Compound; Space group; Case; Functional; Plasma energy of the free electrons [eV]
monoclinic Dy3Sc2S6; C2/m; wavelength: 555, thickness: 200; PBEsol, from the optical spectrum; 4.39
tetragonal K2SnBi; P4/mmm; -; r2SCAN+rVV10, from the optical spectrum; 5.99